First-principles data

ZnO (zinc oxide), Zn vacancy defect neighboring Ga on the Zn site, charge 0, spin 1/2, about C1 symmetry, nucleus: O with 3 Zn at 2.00 to 2.01 Å, with the most spin by HSE06 -> PAW-sphere p spin population of the atom 0.681 electrons
alpha-quartz SiO₂, interstitial F neighboring Al on the Si site, charge -1, spin 1/2, about C1 symmetry, nucleus: O with 1 Si at 1.70 Å and 1 Al at 1.83 Å, with the most spin by HSE06 -> PAW-sphere p spin population of the atom 0.613 electrons